First-principles data

RPBE//rev-vdW-DF2 predicts that the reaction H2O* + O* → 2 OH* on N-terminated ε-TaN(10-11) has an activation energy relative to the separately adsorbed reactants of 0.49 eV.

r²SCAN+rVV10 predicts that the reaction [C2H3O2]* + HfCp2Me2 → Me* + [C2H3O2]Hf(C5H5)2Me (HfCp2Me2 = bis(cyclopentadienyl)dimethylhafnium) at a full inhibitor layer of acetic acid (bound by AcOH + OH* → C2H3O2* + H2O; 3.4 per nm²) on amorphous SiO2 with 4.1 OH per nm² (1.45 nm² cell) (remark: an unconfirmed saddle; one patch of a glass that a learned potential made; the slab has a lower form) has a Hf–O distance of the forming or breaking bond in the activated complex of 4.66 Å, a C–Si distance of the forming or breaking bond in the activated complex of 2.24 Å, a Hf–C distance of the forming or breaking bond in the activated complex of 2.30 Å and an O–Si distance of the forming or breaking bond in the activated complex of 1.72 Å.